Na₂Cd₂SSe₂ in No. 12 / r2SCAN / mean distance between the sodium site and the 2 closest atoms: 2.847 Å